Within PBEsol ΔSCF on r2SCAN+rVV10 geometries, a surface Zn atom (bonded to 3 O, and to O of the adsorbate; 1.2 Å below the adsorbate-free surface's top heavy atom) beside the adsorbed product of the step O-SnCl3* + H2O → O-SnCl2(OH)* + HCl (earlier: SnCl4 binds at O-H and loses Cl as HCl) on hydroxylated wz-ZnO(0001) (5.6 μ-OH nm⁻²) (areal coverage of 0.92 per square nanometer) (remark: its lab check passed, but had no case like this; the slab has an unscreened polarization field; the slab's own field lowers the top's lines by roughly 0.2 eV against the substrate's; its calibration, in a metal, may not carry over; the product may have lower forms) is found to have a BE(Zn 2p3/2) relative to E_vac of the surface prior to adsorption (single-line experimental calibration) of 1024.28 eV.